Pb3PuO6 [R-3, #148]
functional: r²SCAN+U
average Bader charge of Pb: 1.37 e
average Bader charge of Pu: 2.68 e
average Bader charge of O: -1.13 e

Au2Ga [P2_1/m, #11]
functional: r2SCAN
remark: metallic, and in good metals electrons carry most of the heat
ratio of bulk modulus to shear modulus: 4.83
longitudinal wave speed cL: 3.13 km/s
transverse acoustic velocity: 1.26 km/s
mean sound velocity vm: 1.43 km/s
Debye temperature (ΘD): 161 K
lower limit of lattice thermal conductivity: 0.45 W/(m K)

WRh5 [Amm2]
functional: r2SCAN
interband ε2 at 0.5 eV: 146
interband ε2 at 0.75 eV: 83
interband ε2 at 1 eV: 64
interband ε2 at 1.25 eV: 59
interband ε2 at 1.5 eV: 51
interband ε2 at 2 eV: 42

Ba2AsSe5 [Cm, #8]
functional: r²SCAN+rVV10
plasma frequency: 2.81 eV
RMS Fermi velocity: 6.55 ×10⁵ m/s
ρλ: 41.9 ×10⁻¹⁶ Ω m²
minimum plasma frequency: 0.58 eV
largest principal value of ωp: 4.75 eV
electrical resistivity times electron mean free path (ρ·λ) for transport along the best axis: 14.8 ×10⁻¹⁶ Ω m²

RaAlSi4O3N5 [Cmc2_1, #36]
functional: r2SCAN
distance to the convex hull: 43 meV/atom
energy of cohesion: 6.01 eV per atom
mass density: 4.39 g/cm³
DFT+SOC formation energy: -1.999 eV per atom

Rb3CeAc2Se6 [C2/m, #12]
functional: r²SCAN+rVV10
5f-projected electron count per Ac site in the occupied bands: 0.4
band center ε_5f − E_VBM of occupied Ac states: -2.24 eV
4p-projected electron count per Se site in the occupied bands: 4.8
band center ε_4p − E_VBM of occupied Se states: -2.43 eV

La3Pt4Ga7 [C2/m, #12]
functional: r2SCAN
formation energy from the elements: -1.0 eV per atom

BaIn4Sn3 [P4/mmm, #123]
functional: r2SCAN
CIELAB lightness L*: 84
color coordinate a*: -1
CIELAB b*: -2
chroma in the CIE L*a*b* colour space: 3

Ta6CrMn5 [Cmmm, #65]
functional: r2SCAN
5d-projected local density of states at the Fermi level per eV per tantalum atom: 0.14
3d-projected local density of states at the Fermi level per eV per chromium atom: 1.18
3d-projected local density of states at the Fermi level per eV per manganese atom: 0.57

Sm2Tc2O7 [Fd-3m, #227]
functional: r2SCAN
average spin moment ms per Tc site including the moments it induces: 2.81 Bohr magnetons

Nb6CP2 [C2/m, #12]
functional: r2SCAN
Fermi-level density of states: 0.41 per eV per atom

Sc2Au [Pnma, #62]
functional: r2SCAN
unscreened Drude ħω_p: 2.01 eV
smallest principal Drude plasma energy ħω_p: 1.57 eV
−ε1/ε2 at 633 nm: 0.08
αs (opaque sample): 49 %
visible light transmittance of a 10 nm film: 33 %
mean interband ε″ (800–2500 nm): 26

SrSnVO5 [C2/c]
functional: r²SCAN+U
minimum V–O interatomic distance: 1.78 angstrom
minimum Sn–O interatomic distance: 1.98 angstrom
minimum Sr–O interatomic distance: 2.42 angstrom

CaCo3Ga2 [P6/mmm, #191]
functional: r2SCAN
3d-projected local density of states at the Fermi level per eV per calcium atom: 0.22
3d-projected local density of states at the Fermi level per eV per cobalt atom: 0.52
4s-projected local density of states at the Fermi level per eV per gallium atom: 0.023
4p-projected local density of states at the Fermi level per eV per gallium atom: 0.28

Mg2InUS6 [R3, #146]
functional: r2SCAN
minimum Mg–S interatomic distance: 2.54 angstrom
minimum In–S interatomic distance: 2.58 angstrom
minimum U–S interatomic distance: 2.62 angstrom

SrCu4Si2 [Cmmm]
functional: r2SCAN
C_abs/V of a small sphere in water (400–700 nm): 23 μm²/μm³
C_abs/V of a small sphere in water (700–1350 nm): 8.1 μm²/μm³

AgCuO2 [C2/m, #12]
functional: r2SCAN
elastic modulus c44: 12.9 GPa
elastic modulus c55: 10.4 GPa
elastic modulus c66: 9.3 GPa
elastic modulus c15: 4.9 GPa
elastic modulus c25: -1.1 GPa
elastic modulus c35: -11.7 GPa

germanium monosulfide [P4/m, #83]
functional: r²SCAN+rVV10
minimum Ge–S interatomic distance: 2.36 angstrom

Sr2NiCuSn4 [Amm2, #38]
functional: r2SCAN
elastic modulus c11: 113 GPa
elastic modulus c12: 31.0 GPa
elastic modulus c13: 50.1 GPa
elastic modulus c22: 80.8 GPa
elastic modulus c23: 40.9 GPa
elastic modulus c33: 106 GPa

Ba3Sn4Ge2 [C2/m]
functional: r2SCAN
CIELAB lightness L*: 75
color coordinate a*: 0.00
CIELAB b*: -2
chroma in the CIE L*a*b* colour space: 2

La3Ni2Ge3 [Cmcm, #63]
functional: r2SCAN
resistivity–mean free path product along the worst axis: 78.2 ×10⁻¹⁶ Ω m²

Mn3Co4As [I4/mmm]
functional: r2SCAN
net magnetization: 1.76 T
spin polarization P at the Fermi energy: 99 %

C8H16Cl2N4O2 [P21]
functional: r²SCAN+rVV10
2p-projected electron count per N site in the occupied bands: 3.0
band center ε_2p − E_VBM of occupied N states: -5.92 eV
3p-projected electron count per Cl site in the occupied bands: 5.7
band center ε_3p − E_VBM of occupied Cl states: -0.51 eV

Sr2MgPd2 [Fdd2, #43]
functional: r2SCAN
calculated bandgap: 0.0 eV

Cs2TcF7 [C2/c, #15]
functional: r2SCAN
net magnetic moment μ: 0.0 μB per atom

La6NiAu2N [P2_1/c, #14]
functional: r2SCAN
absolute value of the nuclear quadrupole coupling constant of nitrogen: 0.220 MHz
maximum nitrogen nuclear quadrupole resonance (NQR) frequency: 0.202 MHz

Li2NpS3 [C2/m, #12]
functional: r2SCAN
largest sphere-integrated spin magnetisation: 2.91 Bohr magnetons

TlCdFe2Cl8 [P1, #1]
functional: r²SCAN+U+rVV10
6s-projected electron count per Tl site in the occupied bands: 2.0
band center ε_6s − E_VBM of occupied Tl states: -3.57 eV
6p-projected electron count per Tl site in the occupied bands: 0.7
4d-projected electron count per Cd site in the occupied bands: 10
band center ε_4d − E_VBM of occupied Cd states: -7.95 eV
3d-projected electron count per Fe site in the occupied bands: 6.0

C12H12HgN6O8 [P-1, #2]
functional: r²SCAN+rVV10
average volume of mercury atoms by Bader partitioning: 19.7 Å³
average volume of carbon atoms by Bader partitioning: 9.5 Å³
average volume of oxygen atoms by Bader partitioning: 15.4 Å³
average volume of nitrogen atoms by Bader partitioning: 11.3 Å³
average volume of hydrogen atoms by Bader partitioning: 4.6 Å³

C14H4Br10 [P-1, #2]
functional: r²SCAN+rVV10
minimum C–H interatomic distance: 1.09 angstrom
smallest carbon–carbon separation d_min: 1.40 angstrom
minimum C–Br interatomic distance: 1.88 angstrom

niobium dioxyfluoride [Imma, #74]
functional: r2SCAN
effective electron mass in the b direction: 0.52 mₑ
effective electron mass in the c direction: 0.72 mₑ
electron effective mass along [100]: 1.4 mₑ

Tl2CuCdCl6 [I4/m, #87]
functional: r²SCAN+rVV10 shifted to the HSE06 gap
n(0): 2.08
optical dielectric constant: 4.31
n(589 nm): 2.30
optical anisotropy Δn in the long-wavelength limit: 0.123
birefringence at 589 nm: 0.255
absorption threshold for vertical transitions at α = 1 μm⁻¹: 2.21 eV